With B2GP-PLYP-D3(BJ)//ωB97X-D3(BJ), we obtain for the gas-phase ion-pair formation e⁻ + RuCpCl(CO)2 → RuCpCl(CO)⁻ + CO⁺ + e⁻ (remark: not checked against measurements) a thermochemical onset at 0 K of 13.94 eV. With CCSD(T)//ωB97X-D3(BJ), we obtain for dissociative ionization of gaseous LaOBr into LaO + Br⁺ + 2 e⁻ by electron impact (remark: not checked against measurements) a thermochemical onset at 0 K of 15.87 eV. Calculations on the gas-phase dissociative ionization e⁻ + ZrCl3(SMe) → ZrCl3 + SMe⁺ + 2 e⁻ with B2GP-PLYP-D3(BJ)//ωB97X-D3(BJ) (remark: not checked against measurements) yield a thermochemical onset at 0 K of 12.81 eV. With PBE0-D3(BJ)//ωB97X-D3(BJ), we obtain for the gas-phase dissociative ionization e⁻ + tBuNHNH2 → (CH3)3CNNH2 + H⁺ + 2 e⁻ (parent molecule: tert-butylhydrazine) a thermochemical onset at 0 K of 16.84 eV. With ωB97M-V//ωB97X-D3(BJ), we obtain for the gas-phase dissociative electron attachment e⁻ + Hf(NMe2)3(OMe) → Hf(NMe2)2(OMe)⁻ + NMe2 (remark: not checked against measurements) a thermochemical onset at 0 K of 3.90 eV. Calculations on Cl atom elimination from HfCl$_{3}$ upon gas-phase electron capture to leave the HfCl$_{2}$⁻ anion with PBE0-D3(BJ)//ωB97X-D3(BJ) (remark: not checked against measurements) yield a thermochemical onset at 0 K of 3.96 eV. Calculations on the gas-phase DEA channel SeCl(NH$_{2}$) + e⁻ → SeCl + NH$_{2}$⁻ with CCSD(T)//ωB97X-D3(BJ) (remark: not checked against measurements) yield a thermochemical onset at 0 K of 1.87 eV. Calculations on the gas-phase dissociative electron attachment e⁻ + Ru(EtCp)Et → Ru(EtCp) + C2H5⁻ with r2SCAN-D4//ωB97X-D3(BJ) (remark: not checked against measurements) yield a thermochemical onset at 0 K of 3.55 eV. With r2SCAN-D4//ωB97X-D3(BJ), we obtain for the gas-phase dissociative electron attachment e⁻ + Pt(acac) → Pt + acac⁻ (acac: acetylacetonato) (remark: not checked against measurements; a ground state's spin is unsure) a thermochemical onset at 0 K of 0.40 eV. Calculations on the gas-phase dissociative ionization e⁻ + Mn(EtCp)2 → Mn(EtCp) + EtCp⁺ + 2 e⁻ with ωB97M-V//ωB97X-D3(BJ) (remark: not checked against measurements; far from the other functionals; a ground state's spin is unsure) yield a thermochemical onset at 0 K of 11.06 eV. Calculations on dissociative ionization of gaseous WHCl$_{4}$ into WCl$_{4}$ + H⁺ + 2 e⁻ by electron impact with B2GP-PLYP-D3(BJ)//ωB97X-D3(BJ) (remark: not checked against measurements) yield a thermochemical onset at 0 K of 15.46 eV. With CCSD(T)//ωB97X-D3(BJ), we obtain for the electron-impact fragmentation of CuCl(N$_{2}$) gas into the anion CuCl⁻ and the cation N$_{2}$⁺ (remark: not checked against measurements) a thermochemical onset at 0 K of 15.42 eV. Calculations on the gas-phase ion-pair formation e⁻ + Zn(OH)(acac) → Zn(acac)⁺ + OH⁻ + e⁻ (acac: acetylacetonato) with ωB97M-V//ωB97X-D3(BJ) (remark: not checked against measurements) yield a thermochemical onset at 0 K of 9.27 eV. Calculations on the gas-phase dissociative ionization e⁻ + acnac → CH3CCHC(O)CH3⁺ + NMe + 2 e⁻ (parent molecule: the neutral radical of the 4-methylamino-3-penten-2-onato ligand) with B2GP-PLYP-D3(BJ)//ωB97X-D3(BJ) (remark: not checked against measurements) yield a thermochemical onset at 0 K of 11.38 eV. With CCSD(T)//ωB97X-D3(BJ), we obtain for the gas-phase dissociative ionization e⁻ + Y(NH2) → Y + NH2⁺ + 2 e⁻ (remark: not checked against measurements; an atom's spin-orbit lowering may be too small) a thermochemical onset at 0 K of 15.48 eV. Calculations on the gas-phase dissociative ionization e⁻ + RhCp(PF3) → RhCp + PF3⁺ + 2 e⁻ with r2SCAN-D4//ωB97X-D3(BJ) (remark: not checked against measurements; a ground state's spin is unsure) yield a thermochemical onset at 0 K of 13.19 eV. With CCSD(T)//ωB97X-D3(BJ), we obtain for formation of a rearranged CH₃CHFCH₂⁺ ion via e⁻ + CH₃CHFCH₃ → CH₃CHFCH₂⁺ + H + 2e⁻ in the gas phase (parent molecule: 2-fluoropropane) a thermochemical onset at 0 K of 11.30 eV. With B2GP-PLYP-D3(BJ)//ωB97X-D3(BJ), we obtain for the gas-phase dissociative ionization e⁻ + RuCpEt(CO)2 → RuEt(CO)2 + Cp⁺ + 2 e⁻ (remark: not checked against measurements) a thermochemical onset at 0 K of 12.32 eV. With CCSD(T)//ωB97X-D3(BJ), we obtain for the gas-phase ion-pair formation e⁻ + SnCl(OMe) → SnCl⁺ + OCH3⁻ + e⁻ (remark: not checked against measurements) a thermochemical onset at 0 K of 9.15 eV. With B2GP-PLYP-D3(BJ)//ωB97X-D3(BJ), we obtain for H⁻ formation from gaseous AlH$_{2}$(OH$_{2}$) by electron-induced ion-pair dissociation, leaving AlH(OH$_{2}$)⁺ (remark: not checked against measurements) a thermochemical onset at 0 K of 8.47 eV. Calculations on the gas-phase dissociative ionization e⁻ + SbCl2(OMe) → SbCl(OMe)⁺ + Cl + 2 e⁻ with r2SCAN-D4//ωB97X-D3(BJ) (remark: not checked against measurements) yield a thermochemical onset at 0 K of 11.17 eV. With ωB97M-V//ωB97X-D3(BJ), we obtain for Cl atom elimination from IrOCl$_{3}$ upon gas-phase electron capture to leave the IrOCl$_{2}$⁻ anion (remark: not checked against measurements) a thermochemical onset at 0 K of -0.89 eV. Calculations on the gas-phase EI fragmentation GeF$_{2}$Cl + e⁻ → [GeFCl]⁺ + F + 2e⁻ with CCSD(T)//ωB97X-D3(BJ) (remark: not checked against measurements) yield a thermochemical onset at 0 K of 13.81 eV. Calculations on the gas-phase dissociative electron attachment e⁻ + TaCl(OMe) → TaCl + OCH3⁻ with CCSD(T)//ωB97X-D3(BJ) (remark: not checked against measurements; a ground state's spin is unsure) yield a thermochemical onset at 0 K of 3.91 eV. Calculations on the gas-phase EI fragmentation LaCl$_{3}$(C$_{2}$H$_{4}$) + e⁻ → [LaCl$_{2}$(C$_{2}$H$_{4}$)]⁺ + Cl + 2e⁻ with PBE0-D3(BJ)//ωB97X-D3(BJ) (remark: not checked against measurements) yield a thermochemical onset at 0 K of 10.84 eV. Calculations on the gas-phase dissociative ionization e⁻ + Hf(NMe2)2(OH)2 → Hf(NMe2)(OH)2 + NMe2⁺ + 2 e⁻ with B2GP-PLYP-D3(BJ)//ωB97X-D3(BJ) (remark: not checked against measurements; a ground state's spin is unsure; the ion is taken intact, though it has a lower isomer) yield a thermochemical onset at 0 K of 12.84 eV. With r2SCAN-D4//ωB97X-D3(BJ), we obtain for the gas-phase dissociative electron attachment e⁻ + InH3(OMe2) → InH3⁻ + Me2O (remark: not checked against measurements) a thermochemical onset at 0 K of -0.08 eV. Calculations on the gas-phase dissociative ionization e⁻ + AsOCl → AsCl⁺ + O + 2 e⁻ with B2GP-PLYP-D3(BJ)//ωB97X-D3(BJ) (remark: not checked against measurements) yield a thermochemical onset at 0 K of 14.11 eV. Calculations on the gas-phase ion-pair formation e⁻ + AlCl(OEt) → AlCl⁻ + OEt⁺ (rearranged) + e⁻ with PBE0-D3(BJ)//ωB97X-D3(BJ) (remark: not checked against measurements) yield a thermochemical onset at 0 K of 8.87 eV. Calculations on the gas-phase dissociative electron attachment e⁻ + CHFClBr → CHFBr⁻ + Cl with CCSD(T)//ωB97X-D3(BJ) (remark: not checked against measurements) yield a thermochemical onset at 0 K of 2.03 eV. Calculations on the gas-phase dissociative electron attachment e⁻ + iPrNH2 → NHiPr + H⁻ (parent molecule: isopropylamine) with PBE0-D3(BJ)//ωB97X-D3(BJ) (remark: not checked against measurements) yield a thermochemical onset at 0 K of 3.51 eV. With ωB97M-V//ωB97X-D3(BJ), we obtain for dissociative ionization of gaseous CF$_{3}$CN into CF$_{2}$CN + F⁺ + 2 e⁻ by electron impact (parent molecule: trifluoroacetonitrile) a thermochemical onset at 0 K of 22.45 eV.